Calculated properties

We ran PBE+U on CrNb2Sr3O9 (space group P-3m1) and found that its formation energy is -3.12 eV per atom.

We ran DFT-LDA on Sn2Ge2SSe3 (space group Pm) (+1.8% shear strain between [010] and [001]) and found that its hole effective mass (harmonic mean over directions) is 0.344 m_e, its strain energy per atom is 0.390 meV atom⁻¹ and its shear stress τ is 0.300 GPa.

We ran PET-OMat-S (machine-learned potential) on Heusler ScPd2In (space group Fm-3m) and found that its compression modulus is 118 GPa.

We ran DFT (PBEsol) on PtMo3 (space group Pm-3m) and found that its lowest optical-branch frequency at the BZ center (negative for an imaginary mode) is 146.3 cm^-1.

We ran r2SCAN meta-GGA on R-phase FeBiO3 (+3% uniaxial strain along [0001]) (remark: not the ground state) and found that its mean transverse strain ε_trans is -0.375 %.

We ran r2SCAN meta-GGA on Li8Te3O (space group Pm-3m) and found that its average electron effective mass is 0.40 m_e.

We ran DFT (PBEsol) on ordered Mg0.5Cd0.5Se (space group P63mc) and found that its calculated bandgap energy is 1.14 eV.

We ran SevenNet-l3i5+D3(BJ) (machine-learned potential) on AlGaIn2P4 (space group P1) (Cm order with 54% unlike pairs) and found that its total energy minus that of the Cm configuration in which 46% of pairs are unlike is -13.40 meV atom⁻¹.

We ran DFT (PBEsol) on AlGaInN3 (space group Cmc21) (+0.5% biaxial strain in the (010) plane) and found that its average electron effective mass is 0.17 m_e.

When Al2Se2ClBr (space group Pmm2) (+2.4% biaxial strain in the (001) plane) is calculated with PBE+D3(BJ) (remark: without LO-TO splitting), the ω_max(Γ) is 372 cm^-1.

We ran DFT (PBEsol) on AlInO3 (space group R3) (+0.75% biaxial strain in the (0001) plane) and found that its average electron effective mass is 0.27 m_e.

When kyawthuite (BiSbO4) (space group C2/c) (+1% biaxial strain in the (001) plane) is calculated with DFT (PBEsol), the strain energy per atom is 1.671 meV atom⁻¹ and the direction-averaged in-plane stress σ_ip (positive for tension) is 2.208 GPa.

We ran DFT (PBEsol) on Ru3VZr2Si3 (space group Amm2) (+2% biaxial strain in the (001) plane) and found that its calculated bandgap energy is 0.00 eV.

We ran DFT (PBE) on Hf2SrPbO6 (space group Pmm2) (+0.75% shear strain between [010] and [100]) and found that its average nearest-neighbor distance is 2.166 Å, its shortest bond length from Pb to its first coordination sphere is 2.537 Å and its distance from Pb to its farthest first-shell neighbor is 2.571 Å.

We ran PET-MAD-S 1.6 (machine-learned potential) on LiNaB2Br8 (space group Amm2) and found that its formation energy is -1.07 eV per atom.

When Cu2TlTe2 (space group I4/mmm) is calculated with r2SCAN meta-GGA, the mean density of states in a window of roughly ±0.2 eV centred on E_F is 0.335 states/eV per atom.

When CoRu (space group R-3m) (+2.25% shear strain between [11-20] and [0001]) is calculated with DFT (PBEsol) (remark: not the ground state), the mean density of states in a window of roughly ±0.2 eV centred on E_F is 1.379 states/eV per atom, the ⟨v_F⟩ is 4.053 10⁵ m/s, the spin polarization around the Fermi energy is -7.92 %, the maximum local spin moment is 0.922 Bohr magnetons, the strain energy per atom is 2.859 meV atom⁻¹ and the shear stress τ is 3.405 GPa.

When an atomically thin sheet of GeS is calculated with TPSS, the VBM depth below vacuum is 4.53 eV.

We ran DFT (PBE) on ZrSiO4 (space group F-43m) and found that its calculated min. direct gap is 4.916 eV.

We ran DFT-LDA on a sheet of TiSSe (+1.2% biaxial strain in its plane) and found that its workfunction is 5.64 eV.

We ran SevenNet-l3i5 (machine-learned potential) on CsLiMoO4 (space group F-43m) and found that its longitudinal wave velocity of the polycrystalline aggregate is 3.836 km s⁻¹, its transverse wave speed c_T in a polycrystalline solid is 1.862 km s⁻¹ and its elastic Debye temperature θ_D is 220.6 K.

We ran r2SCAN meta-GGA on Tl2Cs2Br3Cl3 (space group Fmm2) (+1.6% uniaxial strain along [010]) and found that its lattice parameter a is 11.15 Å, its unit-cell parameter b is 11.86 Å, its lattice parameter c is 11.42 Å, its ρ is 4.490 g/cm3, its average nearest-neighbor distance is 2.959 Å and its shortest bond length from Cl to its first coordination sphere is 2.609 Å.

We ran GFN1-xTB (tight binding) on ordered Al0.5Ga0.5P (space group P-4m2) (-1.5% uniaxial strain along [110]) and found that its strain energy per atom is 1.046 meV atom⁻¹ and its longitudinal stress in uniaxial tension (+) or compression (−) is -1.018 GPa.

When WMo3S8 (space group Pmm2) is calculated with MACE-MPA-0+D3(BJ) (machine-learned potential) (remark: without LO-TO splitting), the ω_max(Γ) is 484 cm^-1.